Computed values

gaseous Y(C13H28N3)(C5H5)2 (C13H28N3 has SMILES CC(C)N=C([N-]C(C)C)N(C(C)C)C(C)C), corresponding to the crystal of space group P21/c with a primitive cell of 4 formula units by rev-vdW-DF2 => μ 2.81 D, average Y–N bond length 2.340 angstrom, average Y–C bond length 2.660 angstrom
gaseous Os(C9H5F3N3)2(CO)2 (C9H5F3N3 has SMILES FC(F)(F)c1cc(-c2ccccn2)[n-]n1), from the crystal with space group P2/c, 4 formula units per primitive cell, an ordered model of a disordered crystal by rev-vdW-DF2 => μ 4.37 D, lowest harmonic wavenumber 11 1/cm, average Os–C bond length 1.898 angstrom, average Os–N bond length 2.096 angstrom
gaseous triplet CuH(CH3)I by ωB97X-D3(BJ) (remark: a species has a lower, rearranged form; a species is a high-lying triplet, not what would really form) => μ 3.78 D
gaseous Nb(CH3CH(CH3)O)((CH3)3CN)(N(CH3)2)2 by ωB97X-D3(BJ) => μ 0.25 D
gaseous Hf(OOH)F3 by ωB97X-D3(BJ) => μ 2.45 D
gaseous Ni(tmeda)(OOH)Cl, tmeda: tetramethylethylenediamine by ωB97X-D3(BJ) => μ 6.12 D
gaseous Ti(NCO)(NMe2)3, name: tris(dimethylamido)(isocyanato)titanium by ωB97M-V without VV10//ωB97X-D3(BJ) => dipole moment μ 4.77 D
gaseous MgCp(SiH3), name: (cyclopentadienyl)(silyl)magnesium by ωB97M-V without VV10//ωB97X-D3(BJ) => dipole moment μ 2.13 D